Computed values

[mBJ] AlB₂GaN₄ [Amm2], (001) plane strained biaxially by -1.6%: calculated direct band gap = 4.566 eV
[DFT (PBEsol)] bismuth vanadate [C2]: calculated direct band gap = 2.783 eV